Calculated properties

DFT (r2SCAN) predicts that V2OH2F2 [#15] (remark: doubtful: the cell and its end members may not have kept one structure) has a formation energy referenced to the C2/c phases of V2OF4 and V2OH4 of 22.93 meV atom⁻¹.
DFT (r2SCAN) predicts that V4O2H7F [P1] (remark: doubtful: the cell and its end members may not have kept one structure) has a formation energy referenced to the C2/c phases of V2OF4 and V2OH4 of 46.68 meV atom⁻¹.